DFT results

FeNiGe in P-62m
functional: DFT (r2SCAN)
computed E<sub>gap</sub>: 0.00 eV

CsCoFeO4 in P63
functional: r2SCAN+U
ρ<sub>calc</sub>: 4.05 g/cm³
signed distance to the hull of all other phases (positive above): 42 meV per atom

Yb<sub>3</sub>Pt<sub>4</sub> in R-3
functional: DFT (r2SCAN)
magnetization M: 0.22 Bohr magnetons per atom

LiLuO<sub>2</sub> in Pca2<sub>1</sub>
functional: DFT (r2SCAN)
volume: 11.1 A^3/atom

Lu<sub>2</sub>In in Pnma
functional: DFT (r2SCAN)
bulk modulus B: 58 GPa

Nb<sub>4</sub>WN<sub>3</sub>H<sub>2</sub> in P-6m2
functional: DFT (r2SCAN)
largest site-resolved magnetic moment: 0.24 μB
net magnetization: 0.10 T
absolute DOS spin polarization at E<sub>F</sub>: 23 %
E(lowest non-FM order) − E(FM): 0.0 meV per magnetic atom

GeHCl3 in Pnma
functional: r2SCAN+D4
formation energy: -0.86 eV atom⁻¹

CoMn2F6 in P2/m
functional: r2SCAN+U
volume: 12.5 A^3/atom

Mn3Cu3GeAs2 in P-62m, double counting: fixed, kelvin: 600
functional: PBEsol+DMFT at 600 K with a fixed double counting, paramagnetic
PM-state E<sub>gap</sub> (DMFT): 0.0 eV
maximum persistent local magnetic moment along one axis in the paramagnetic state (DMFT): 3.6 μB
highest DMFT-calculated instantaneous local moment along the quantization axis: 3.70 μB

ScHfSe<sub>4</sub> in P2/m
functional: r2SCAN+rVV10
magnetization M: 0.00 Bohr magnetons per atom

Fe<sub>2</sub>RhAu<sub>2</sub> in I4/mmm
functional: DFT (r2SCAN)
modulus of elasticity in shear: 32 GPa
elastic modulus: 91 GPa

Ru<sub>2</sub>MoSb in I4/mmm, spin-unpolarized
functional: DFT (r2SCAN)
ρ<sub>calc</sub>: 11.25 g/cm³
energy of cohesion: 5.06 eV atom⁻¹
N(E<sub>F</sub>): 1.476 per eV per atom

chromium(II) oxide (CrO) in C2, start: HSE06
functional: G₀W₀@HSE06
bandgap from single-shot GW on top of HSE06: 3.31 eV
G0W0/HSE06 lowest spin-allowed direct bandgap: 3.78 eV
spin splitting of the conduction band edge (HSE06+G0W0): 0.00 eV
splitting between majority- and minority-spin valence band edges in HSE06-based G0W0: 0.00 eV

brownmillerite-type Ca<sub>2</sub>Co<sub>2</sub>O<sub>5</sub> in Ima2
functional: DFT (r2SCAN)
ρ<sub>calc</sub>: 4.37 g/cm³
energy of cohesion: 5.23 eV atom⁻¹
N(E<sub>F</sub>): 0.24 per eV per atom

Rb<sub>2</sub>OsO<sub>4</sub> in P-62m
functional: DFT (r2SCAN)
computed lowest direct bandgap: 1.23 eV

Mn<sub>2</sub>RhO<sub>6</sub> in C2/m
functional: DFT (LDA)
largest site-resolved magnetic moment: 2.00 μB
net magnetization: 0.00 T
absolute DOS spin polarization at E<sub>F</sub>: 0.0 %
E(lowest non-FM order) − E(FM): -28 meV per magnetic atom